crystal & system & functional & remark & minimum Ti–Br bond length [Å] & length of the longest titanium–bromine bond [Å] & shortest Ti–O bond length to the surface [Å] & largest Ti(adsorbate)–O(surface) bond distance [Å] & z coordinate relative to the highest non-hydrogen atom of the slab without adsorbate [Å] \\
\hline
Ir(111), with a quarter layer of O in fcc hollows (2×2) & Ti atom (in Br3Ti; bonded to 3 Br, and to 2 O of the surface) of reacted TiBr4 (split into Br3Ti (on Ir and O) and Br (on Ir)), coverage 0.98 per nm² & r2SCAN+rVV10 & other products may be lower & 2.38 & 2.77 & 1.76 & 2.00 & 1.3 \\